First-principles data

Q: What does DFT-LDA give for B4NP3 (space group P3m1)?
A: The calculated smallest direct gap is 0.646 eV.

Task: estimate the PET-MAD-S 1.6 (machine-learned potential) result for Rb2LiAlF6 (space group P-3m1) (ε_biax = -2% in the (11-20) plane).
Answer: E_strain 3.035 meV/atom and average of the two in-plane principal stresses (tension taken as positive) -1.721 GPa